RPBE gives the (110) face of diamond-cubic germanium (H-passivated thin film, t = 6.0 Å) an ionization potential of 4.62 eV.

PBEsol gives monoclinic GaIn3N6Sc2 (#8) a hole mass (harmonic mean over directions) of 0.450 m_e.

PBEsol gives monoclinic Al2NiZnZr2 (#12) a volume of 16.5 Å³ per atom.

r2SCAN+rVV10 gives a neutral Se vacancy (V_{Se}) (site 5 of 7) in monoclinic MoSe7TeW3 (#8) (24-atom supercell, referenced to the pure elements) (remark: doubtful: it includes the strain energy of another functional's geometry) a defect formation energy of 3.72 eV.

RPBE gives In4AlGa3P8 (P3m1) (remark: doubtful: it includes the strain energy of another functional's geometry) an energy of formation of -0.31 eV per atom.

PBE predicts that the (010) face of orthorhombic HfO4V (#65) (13.3 Å thick) (remark: doubtful) has a density of states within about 0.2 eV of the Fermi level of 0.549 states/eV per atom and a spin polarisation near the Fermi level of 57.95 %.

PET-OMAD-S (machine-learned potential) gives the (100) face of orthorhombic Au3K2 (#71) (7.3 Å thick) a surface energy of 0.46 J/m².

PBE+D3 predicts that neutral antisite In on the Ga sublattice (In_{Ga}) in rhombohedral GaInMgO4 (#160) (28-atom supercell, referenced to the pure elements) (remark: doubtful: it includes the strain energy of another functional's geometry) has a defect formation energy of 1.42 eV.

RPBE gives the (11-20) face of rhombohedral AlAsBiIn (#160) (15.6 Å thick) a theoretical band gap of 0.39 eV.

LDA gives a substitutional Nb impurity at the Ta site (Nb_{Ta}) in orthorhombic Ta2Si (ditantalum silicide) (#72) (-1% equibiaxial strain parallel to (100), Nb doping level 25%) a lattice constant a of 6.032 Å, a lattice constant b of 6.164 Å, a lattice constant c of 4.959 Å, a mean distance from the doped site to its 15 nearest neighbours of 2.975 Å and a change in volume per atom of 0.172 %.

PBEsol gives a substitutional P impurity at the Te site (P_{Te}) (next to 3 Cd and 1 Zn) in trigonal CdTe2Zn (#156) (1-in-18 replacement) a lattice constant a of 4.384 Å, a lattice constant c of 7.298 Å, a mean distance from the doped site to its 4 nearest neighbours of 2.438 Å and a change in volume per atom of -2.040 %.

HSE06@PBE gives a sheet of InGaSeTe (R3m) (4 layers) (remark: doubtful) an ionization potential of 5.61 eV.

PBEsol gives Cu3AgIn4S8 (C2) a mean distance from Ag to its 4 nearest neighbours of 2.489 Å and a mean distance from Cu to its 4 nearest neighbours of 2.284 Å.

HSEsol predicts that the (110) face of zinc-blende copper(I) chloride (5.8 Å thick) (remark: doubtful: the cells may differ in a second way, such as a distortion that only some of them made, so their differences needn't come from the stated change) has an ionization potential of 6.69 eV.

r2SCAN predicts that a substitutional N impurity at the O site (N_{O}) (site 1 of 3) in monoclinic GeO6Si2 (#5) (dopant: N, 16.7%) has a net spin moment of the cell of 1 μB and a largest spin moment on one atom of 0.581 μB.

LDA gives the (11-20) face of rhombohedral BiNaTe2 (#160) (7.9 Å thick) an ionization potential of 5.09 eV.

PBE gives a neutral Nb vacancy (site 1 of 2) in Nb2VN3 (Pmn21) (24-atom cell) (remark: doubtful: the moment doesn't fit the electron count, so bands are partly filled on this k-mesh) a net spin moment of the cell of 1.208 μB and a largest spin moment on one atom of 0.527 μB.

PBEsol predicts that the (11-20) face of rhombohedral C4NbSi3 (#160) (4.7 Å thick) has a density of states within about 0.2 eV of the Fermi level of 0.230 states/eV per atom.

LDA gives the (100) face of tetragonal AlAs2Ga (#115) (6.1 Å thick) (remark: doubtful: it includes the strain energy of another functional's geometry) a surface energy of 0.92 J/m².

SevenNet-l3i5 (machine-learned potential) gives the (11-20) face of rhombohedral CGeSi2 (#160) (6.9 Å thick) a surface energy of 0.76 J/m².

PET-OMat-S+D3(BJ) (machine-learned potential) predicts that a sheet of Bi2Sb4Se6Te3 (C2/m) (1 layer) has a cleavage energy of 0.36 J/m².

PBE predicts that hexagonal As2Co3Mn3P (#174) has a net moment of 1.04 μB per atom.

PBEsol predicts that the (11-20) face of hexagonal CoMn (#187) (6.1 Å thick) (remark: doubtful) has a mean distance to the nearest neighbour of 2.323 Å, a distance between the film's outermost nuclei of 4.664 Å and a shortest distance between two atoms of 2.294 Å.

PBEsol predicts that the (100) face of monoclinic GeN2OSi (#4) (14.4 Å thick) has an electron affinity of 3.80 eV.